With PBEsol, we obtain for the (0 0 1) surface of potassium hexafluoroantimonate (KSbF6) in Fm-3m, no. 225 (film 9.0 angstroms in thickness) a computed band gap E_g of 5.41 eV.

Calculations on a (100)-oriented film of Hf2IrSi2 (≈8-Å-thick layer with the outermost Ir substituted by Ru, indices in the ordered crystal's lattice basis) with HSE06 yield a computed band gap E_g of 0.00 eV.

With HSE06, we obtain for LaGa2SiGe in P3m1, no. 156 a computed band gap E_g of 0.00 eV.

Calculations on the (1 1 0) NaCl-type radium oxide surface (film 10.0 angstroms in thickness) with N12-SX yield a computed band gap E_g of 1.64 eV.

Calculations on the (10-10) surface of Mg6RhBi2 in P-62m (21.1 Å film) with HSE06 yield a computed band gap E_g of 0.00 eV.

Calculations on the (100) surface of Zr3Ga3Al in C2/m (9.7 Å film) with HSE06 yield a computed band gap E_g of 0.00 eV.

Calculations on Nb6Ru7 in R-3m, no. 166 with PBEsol yield a computed band gap E_g of 0.00 eV.

With PBEsol+DMFT, we obtain for the (1 0 0) CaTi2WO8 surface in C2/m, no. 12 (film 10.5 angstroms in thickness) a computed band gap E_g of 2.48 eV.